Simulation summary

monoclinic AgRbBi<sub>2</sub>S<sub>4</sub> (space group C2) by optB86b-vdW (remark: doubtful: it includes the strain energy of another functional's geometry) => ΔH<sub>f</sub> -0.51 eV/atom
tetragonal HfTiMoPd (space group P4mm) by DFT (r2SCAN) => electrical resistivity at 300 K 19.2 μΩ cm
Po3Se2S4 (space group P1) by SCAN+rVV10 => ΔH<sub>f</sub> 0.02 eV/atom
monoclinic AgInGeTe<sub>2</sub>S<sub>2</sub> (space group C2) by PET-OMat-S (machine-learned potential) => Hill-averaged shear modulus G<sub>H</sub> 13.20 GPa, Hill-averaged Young's modulus 33.47 GPa, highest zone-center phonon frequency of the computed cell 339.5 1/cm, mixing enthalpy with respect to I-4 AgInGeS<sub>4</sub> and I-4 AgInGeTe<sub>4</sub> 12.33 meV per atom, Poisson's ratio from the Hill-averaged bulk and shear moduli 0.268, isotropic aggregate V<sub>P</sub> 2.934 km/s
hexagonal CoSnO<sub>2</sub> (space group P6<sub>3</sub>/mmc) by PET-OMat-S (machine-learned potential) => incompressibility 132 GPa
trigonal Li<sub>2</sub>HfBr<sub>6</sub> (space group P-31m) by DFT (LDA) => mean atomic volume 24.4 Å3/atom
monoclinic ZrGe<sub>2</sub>O<sub>6</sub> (space group Cm) by DFT (LDA) (remark: doubtful: it includes the strain energy of another functional's geometry) => ΔH<sub>f</sub> -2.56 eV/atom
tetragonal Ti<sub>2</sub>AgCu (space group P4mm) by DFT (LDA) => ΔH<sub>f</sub> -0.10 eV/atom
ZnMnSn (space group P4/nmm), on the lattice of MgMnSn by hybrid DFT (HSE06) => near-Fermi-level density of states (DOS, window half-width ≈ 0.2 eV) 0.343 states/eV per atom, near-E<sub>F</sub> spin polarization -6.99 %, largest single-site spin moment (m<sub>max</sub>) 4.450 μ_B
trigonal Rh<sub>2</sub>In<sub>2</sub>Sn (space group P-3m1), +1.5% (0001) biaxial strain by DFT-PBEsol (remark: without LO-TO splitting) => highest phonon wavenumber at q = 0 (without LO–TO splitting) 203 1/cm
tetragonal SrLaPd<sub>2</sub> (space group P4/mmm) by PBEsol+SOC => near-Fermi-level density of states (DOS, window half-width ≈ 0.2 eV) 0.520 states/eV per atom
trigonal MgCd<sub>2</sub>Zn<sub>3</sub>O<sub>6</sub> (space group P3m1) by DFT (r2SCAN) => density 5.694 g/cm3, mean nearest-neighbour (NN) spacing 2.007 angstrom, lattice parameter a 3.309 angstrom, c 16.64 angstrom, average distance from the O site to its 4 nearest neighbors 2.050 angstrom